| Formula | Space group | Functional | Remark | Result |
|---|---|---|---|---|
| 4H-SiC grown at T = 1300 °C with anion share 0.8 and doped with Al to 10^17.7 cm^-3 | - | HSE06 defect energies in mass action | an upper limit | compensating charge density (log10 of the value in cm⁻³) 12 |
| Pd-Pt-Cu compound PdPtCu | C2/m | r2SCAN | - | net magnetic moment μ 0.00 μB/atom |
| CuAlO2:Mg ([Mg] = 10^19.85 cm⁻³, growth temperature 1080 °C, anion share 0.85, Cu share 1) | - | HSE06 defect energies in mass-action equilibrium | - | log10 of the free hole concentration p in cm⁻³ 17.41; compensating charge density (log10 of the value in cm⁻³) 13.26; dopant supersaturation -0.0928 eV |
| iron sulfide Fe5S12 | C2/m | r²SCAN+rVV10 | - | atomic volume 14.1 A^3/atom |